Calculated properties

r2SCAN+D3(BJ)-ATM run on F5Rb2Ti in Immm, no. 71, (010)-oriented surface, 6.3 Å thick film finished: net spin moment = 0.12 Bohr magnetons per atom
DFT-LDA run on Co5Ge3 in P63/mcm, (10-11) surface, 5.6 Å film finished: net spin moment = 0.55 Bohr magnetons per atom
AM05 run on Fe2Sb3 in R-3c, (10-11) surface, 7.8 Å film finished: net spin moment = 0.64 Bohr magnetons per atom
r2SCAN meta-GGA run on Hf4Mn3Ir in Pmmm finished: net spin moment = 0.18 Bohr magnetons per atom
optPBE-vdW run on AsMn2, (110)-oriented film, about 8 Å thick, with copper in place of the outermost manganese finished: net spin moment = 0.59 Bohr magnetons per atom
DFT (PBEsol) run on ZrMn2B2 in I4/mmm, (100) surface, 10.1 Å film finished: net spin moment = 0.54 Bohr magnetons per atom
HSE06 hybrid DFT run on Cl4Gd2S in C2/c, no. 15, (001)-oriented surface, 3.4 Å thick film finished: net spin moment = 2.00 Bohr magnetons per atom
DFT-LDA run on AsSU in P4/nmm, no. 129, (100)-oriented surface, 5.7 Å thick film finished: net spin moment = 0.70 Bohr magnetons per atom
HSE06 hybrid DFT run on CoFeNiPt in R3m, no. 160, (11-20)-oriented surface, 6.5 Å thick film finished: net spin moment = 1.64 Bohr magnetons per atom
DFT (PBEsol) run on Co2CuTi3, (110)-oriented film, about 8 Å thick, with iridium in place of the outermost cobalt finished: net spin moment = 0.04 Bohr magnetons per atom
GAM run on Co2CuPt2 in Imm2, no. 44, (010)-oriented surface, 7.2 Å thick film finished: net spin moment = 0.89 Bohr magnetons per atom
DFT (PBEsol) run on Co3Ni8 in C2/m, no. 12, (100)-oriented surface, 7.5 Å thick film finished: net spin moment = 0.97 Bohr magnetons per atom